Calculated properties

Crystal; Symmetry; Functional; Remark; Result
Ti3C2P; P63/mmc; DFT (r2SCAN); -; "orbital-resolved DOS at E_F for Ti 3d (eV⁻¹ per Ti atom) 0.60; orbital-resolved DOS at E_F for C 2p (eV⁻¹ per C atom) 0.085; orbital-resolved DOS at E_F for P 3p (eV⁻¹ per P atom) 0.24"
BaSrSn2 intermetallic; Cmcm, #63; DFT (r2SCAN); -; "shear modulus of elasticity 22.6 GPa; Young's modulus of elasticity 55.2 GPa; Poisson ratio (ν) 0.22; density 5.18 g/cm^3; bulk modulus B 31.9 GPa; Ranganathan–Ostoja-Starzewski anisotropy index 0.28"
K3NdDy2Se6; C2/m; hybrid DFT (HSE06); 4f levels left out; computed band gap 2.7 eV
tungsten ruthenium boride W2Ru6B; Fm-3m, #225; DFT (r2SCAN); -; "elastic stiffness constant C11 528 GPa; elastic stiffness constant C12 219 GPa; elastic stiffness constant C44 199 GPa"